According to r²SCAN, the Σ5 (210)/[001] symmetric tilt boundary in face-centred cubic Ir (strained perpendicular to the boundary plane at 0 K, in-plane lattice constants frozen, 30-site cell, smallest lateral dimension 3.9 Å, interboundary distance 13 Å, ENCUT 450 eV, strain from the clean-bicrystal length) (remark: less sure, as a step didn't converge; a rearranged structure's, as it gave way in part first, so it may depend much on the loading steps) has a d(Ir–Ir) of the most-stretched pair at the stress maximum of 4.62 Å, a radius of the largest void, to the nearest nucleus, at the highest stress of 2.8 Å and a largest lateral slip between neighbouring atoms at the highest stress of 2.6 Å.